- Co3Ni4 [I4/mmm]: r2SCAN meta-GGA plasma energy ħω_p 6.95 eV, root mean square (RMS) electron velocity on the Fermi surface 4.72 ×10⁵ m/s, ρλ 6.30 ×10⁻¹⁶ Ω m², ħω_p,min 6.67 eV, largest intraband plasma frequency 7.08 eV, resistivity × MFP along the best axis 5.49 ×10⁻¹⁶ Ω m²
- Zr4AgAuC2 [Amm2]: r2SCAN meta-GGA plasma energy ħω_p 3.08 eV, root mean square (RMS) electron velocity on the Fermi surface 3.05 ×10⁵ m/s, ρλ 18.4 ×10⁻¹⁶ Ω m², ħω_p,min 2.64 eV, largest intraband plasma frequency 3.58 eV, resistivity × MFP along the best axis 15.6 ×10⁻¹⁶ Ω m²
- parkerite-type Ni₃Bi₂S₂: r2SCAN meta-GGA plasma energy ħω_p 3.74 eV, root mean square (RMS) electron velocity on the Fermi surface 5.86 ×10⁵ m/s, ρλ 21.9 ×10⁻¹⁶ Ω m², ħω_p,min 3.11 eV, largest intraband plasma frequency 4.15 eV, resistivity × MFP along the best axis 17.2 ×10⁻¹⁶ Ω m²
- La3Ni6Zn2 [Im-3m]: r2SCAN meta-GGA plasma energy ħω_p 2.09 eV, root mean square (RMS) electron velocity on the Fermi surface 2.18 ×10⁵ m/s, ρλ 26.7 ×10⁻¹⁶ Ω m²
- La₃Ni₇Au₂ [R3̄m]: r2SCAN meta-GGA plasma energy ħω_p 2.41 eV, root mean square (RMS) electron velocity on the Fermi surface 2.41 ×10⁵ m/s, ρλ 22.5 ×10⁻¹⁶ Ω m², ħω_p,min 1.98 eV, largest intraband plasma frequency 3.09 eV, resistivity × MFP along the best axis 14.6 ×10⁻¹⁶ Ω m²
- Y₆SiAs₂Te₃ [C2/m]: r2SCAN+rVV10 plasma energy ħω_p 3.71 eV, root mean square (RMS) electron velocity on the Fermi surface 6.64 ×10⁵ m/s, ρλ 24.8 ×10⁻¹⁶ Ω m², ħω_p,min 3.04 eV, largest intraband plasma frequency 4.07 eV, resistivity × MFP along the best axis 20.8 ×10⁻¹⁶ Ω m²
- Sc₃VC₃ [Cmcm]: r2SCAN meta-GGA plasma energy ħω_p 1.08 eV, root mean square (RMS) electron velocity on the Fermi surface 2.83 ×10⁵ m/s, ρλ 134 ×10⁻¹⁶ Ω m², ħω_p,min 0.59 eV, largest intraband plasma frequency 1.42 eV, resistivity × MFP along the best axis 79.5 ×10⁻¹⁶ Ω m²
- DyPtIn [P-62m]: r2SCAN meta-GGA plasma energy ħω_p 3.83 eV, root mean square (RMS) electron velocity on the Fermi surface 3.75 ×10⁵ m/s, ρλ 15.7 ×10⁻¹⁶ Ω m², ħω_p,min 3.17 eV, largest intraband plasma frequency 4.90 eV, resistivity × MFP along the best axis 9.35 ×10⁻¹⁶ Ω m²
- Pa₂ScB₆C₃ [P6/mmm]: r2SCAN meta-GGA plasma energy ħω_p 3.40 eV, root mean square (RMS) electron velocity on the Fermi surface 3.10 ×10⁵ m/s, ρλ 14.9 ×10⁻¹⁶ Ω m², ħω_p,min 3.17 eV, largest intraband plasma frequency 3.84 eV, resistivity × MFP along the best axis 11.7 ×10⁻¹⁶ Ω m²
- Ca3Pt8As [R3m]: r2SCAN meta-GGA plasma energy ħω_p 2.92 eV, root mean square (RMS) electron velocity on the Fermi surface 3.78 ×10⁵ m/s, ρλ 22.8 ×10⁻¹⁶ Ω m², ħω_p,min 2.70 eV, largest intraband plasma frequency 3.02 eV, resistivity × MFP along the best axis 21.2 ×10⁻¹⁶ Ω m²
- ZrZn₂ [P6/mmm]: r2SCAN meta-GGA plasma energy ħω_p 4.44 eV, root mean square (RMS) electron velocity on the Fermi surface 4.23 ×10⁵ m/s, ρλ 11.3 ×10⁻¹⁶ Ω m², ħω_p,min 4.27 eV, largest intraband plasma frequency 4.75 eV, resistivity × MFP along the best axis 9.77 ×10⁻¹⁶ Ω m²
- Ca2Ag5Al4 [Fmmm]: r2SCAN meta-GGA plasma energy ħω_p 4.15 eV, root mean square (RMS) electron velocity on the Fermi surface 5.91 ×10⁵ m/s, ρλ 18.8 ×10⁻¹⁶ Ω m², ħω_p,min 3.94 eV, largest intraband plasma frequency 4.52 eV, resistivity × MFP along the best axis 15.1 ×10⁻¹⁶ Ω m²